Simulation summary

Task: estimate the B2GP-PLYP-D3(BJ)//ωB97X-D3(BJ) result for gaseous CBr2I (name: dibromoiodomethyl radical) (remark: not checked against measurements).
Answer: vertical ionization energy 7.75 eV, vertical electron affinity 1.06 eV, adiabatic electron affinity 2.30 eV and anion vertical detachment energy 3.15 eV

Task: estimate the ωB97M-V//ωB97X-D3(BJ) result for gaseous Mg(NMe2) (name: (dimethylamido)magnesium) (remark: a ground state's spin is unsure).
Answer: change in the cation's energy on relaxing from the neutral's geometry -0.10 eV